| compound | system | method | remark | quadrupole coupling C_Q of ¹⁷O [MHz] |
|---|---|---|---|---|
| amorphous phase of In-Ga-Zn-O with 1:1:4 cation stoichiometry | O atom (bonded to 2 Ga and 1 Zn at 1.84 to 2.02 Å), sample 4, generated by quenching, no defect introduced | LAK on r2SCAN geometries | such values missed their lab check; a learned potential made the glass | 3.45 |
| amorphous InGaZnO₄ cooled from the melt at 3 K/ps | O atom (bonded to 1 In, 1 Ga and 1 Zn; 3.08 Å from the defect) at an O vacancy holding two H (charge 0; as two H on metals; the missing O was bonded to 2 In and 1 Zn; nearest metals In at 2.0 Å, In at 2.1 Å, Zn at 2.2 Å, Ga at 2.9 Å and Zn at 3.3 Å) | LAK on r2SCAN geometries | such values missed their lab check; a learned potential made the glass | -3.00 |